Task: estimate the ωB97X-D3(BJ) result for the formation of Ru(SiClF2)Cl3 from RuCl4 and SiF2 via gas-phase insertion (remark: a ground state's spin is unsure).
Answer: r(Ru–Cl) of the reacting bond in the first reactant 2.16 Å, Mayer bond order of the reacting Ru-Cl bond in the first reactant 1.10 and Hirshfeld charge of Ru in the first reactant 0.51 e

Q: What does ωB97X-D3(BJ) give for the product complex for the gas-phase ligand-exchange reaction Ru(CH3)Cl3 + Al(CH3)3 → Ru(CH3)2Cl2 + Al(CH3)2Cl (multiplicity = 1)?
A: The Ru–Cl separation for the bond that undergoes scission in the reaction is 2.49 Å, the Mayer bond order of the Ru–Cl bond broken in the reaction is 0.51, the Al–C separation for the bond that undergoes scission in the reaction is 3.90 Å, the Mayer bond order of the Al–C bond broken in the reaction is 0.00, the Ru–C distance (bond formed in the reaction) is 1.98 Å and the MBO(Ru–C) for the bond formed during the reaction is 1.14.

Q: What does ωB97X-D3(BJ) give for the RuCl4·(CH3)3CNH2 adduct preceding gas-phase protolysis to Ru((CH3)3CNH)Cl3 and HCl (multiplicity = 1) (remark: spin-contaminated)?
A: The Ru–Cl separation for the bond that undergoes scission in the reaction is 2.23 Å, the Mayer bond order of the Ru–Cl bond broken in the reaction is 1.01, the H–N separation for the bond that undergoes scission in the reaction is 1.02 Å, the Mayer bond order of the H–N bond broken in the reaction is 0.94, the Ru–N distance (bond formed in the reaction) is 2.16 Å and the MBO(Ru–N) for the bond formed during the reaction is 0.49.

Task: estimate the r2SCAN result for the substitutional Ru-Cl pair (both on Mo sites) in Mo (Im-3m, No. 229) (108-atom host supercell).
Answer: Ru–Cl distance in the lowest-energy configuration found 3.06 Å

Q: What does ωB97X-D3(BJ) give for the pre-reactive complex for gas-phase ligand exchange between RuH2Cl2 and SiH4 to form RuH3Cl and SiH3Cl (triplet spin state)?
A: The Ru–Cl separation for the bond that undergoes scission in the reaction is 2.22 Å, the Mayer bond order of the Ru–Cl bond broken in the reaction is 1.04, the Si–H separation for the bond that undergoes scission in the reaction is 1.51 Å, the Mayer bond order of the Si–H bond broken in the reaction is 0.81, the Ru–H distance (bond formed in the reaction) is 2.19 Å and the MBO(Ru–H) for the bond formed during the reaction is 0.14.